{"formula": "B5AlN4As2", "sg": "R3", "case": "on the lattice of B5AlN4P2", "xc": "hybrid DFT (HSE06)", "computed min. direct gap [eV]": 3.003, "median of the optical transition energies [eV]": 8.155}
{"formula": "orthorhombic ScB2YN4", "sg": "Pmm2, orthorhombic", "xc": "hybrid DFT (HSE06)", "cell volume per atom [Å³/atom]": 10.3}